Simulation summary

bare Cu(100), surface Cu atom (bonded to 8 Cu, and to Cl and Mo of the adsorbate; level with the adsorbate-free surface's top heavy atom) beside intact adsorbed MoO2Cl2, coverage 0.99 per nm²; r2SCAN ΔSCF on r2SCAN+rVV10 geometries (remark: its lab check passed, but had no case like this; at best metastable, as a reacted form is lower); core-level Cu 2p3/2 binding energy (from the Fermi level, calibrated to one measured line): 932.75 eV; core-level Cu 2p3/2 binding-energy shift (relative to the substrate's own line): -0.05 eV; initial-state part of the Cu 2p3/2 shift (relative to the substrate's own line): 0.00 eV; final-state (screening) part of the Cu 2p3/2 shift (relative to the substrate's own line): -0.05 eV